First-principles data

We ran r2SCAN on Au3Rb2CsBr6 (space group C2/m) (on the lattice of CsK2Au3Br6) and found that its mean distance to the nearest neighbour is 2.650 Å and its mean distance from the Rb site to its 6 nearest neighbours is 3.366 Å.